According to LDA, Au3 Cs1 Rb2 Sb2 (R-3m) has a CBM effective mass of 0.15 m0.